[optB86b-vdW] Sb4 Se3 (space group No. 166): volume per atom = 28.2 Å³ per atom
[r2SCAN+U] Mg2VO3 (space group P21/m): volume per atom = 9.6 Å³ per atom